We ran r²SCAN on a (120)-oriented wurtzite-derived BeCN₂ surface and found that its surface energy σ is 1.57 J m-2.
When a (111)-oriented FePd₆Pt surface (#225) is calculated with r²SCAN, the surface energy σ is 1.58 J m-2.
We ran r²SCAN on the (010) surface of CoRhGe (Cmcm) and found that its surface energy σ is 1.65 J m-2.
We ran r2SCAN+rVV10 on a (101̄2)-oriented GdBrF surface (#186) (remark: may be polar) and found that its surface energy σ is 0.41 J m-2.
We ran r²SCAN on a (011̄1)-oriented SrTh₂H₆ surface (#164) and found that its surface energy σ is 0.83 J m-2.
We ran r²SCAN on the (101) surface of Fe3RhAl4 (I4/mmm) and found that its surface energy σ is 1.87 J m-2.
We ran r²SCAN on a (130)-oriented germanium disulfide surface (#63) and found that its surface energy σ is 0.04 J m-2.
We ran r²SCAN on a (010)-oriented Si₃B₂₂C₄ surface (#8) and found that its surface energy σ is 3.02 J m-2.
When a (0001)-oriented Cs₄HgCdAsP surface (#160) is calculated with r²SCAN, the surface energy σ is 0.18 J m-2.
When a (011)-oriented Cs₈MoAs₁₄S₄ surface (#5) is calculated with r2SCAN+rVV10 (remark: perhaps lowered by a distortion), the surface energy σ is 0.20 J m-2.
When a (101)-oriented FeNi₂Ge₃ surface (#62) is calculated with r²SCAN, the surface energy σ is 1.61 J m-2.
When a (100)-oriented Li₁₂Zn₇CrSi₄O₂₄ surface (#6) (no spin) is calculated with r²SCAN, the surface energy σ is 0.55 J m-2.
We ran r²SCAN on a (101̄7)-oriented CuZr₂N₃ surface (#166) and found that its surface energy σ is 1.50 J m-2.
We ran r²SCAN on a (111)-oriented GaTi₂SbO₈ surface (#14) and found that its surface energy σ is 0.99 J m-2.
When the (113) surface of Pd9Pb (P4/mmm) is calculated with r²SCAN, the surface energy σ is 1.43 J m-2.
When a (112̄4)-oriented TiVGa surface (#194) is calculated with GGA-PBEsol, the surface energy σ is 2.35 J m-2.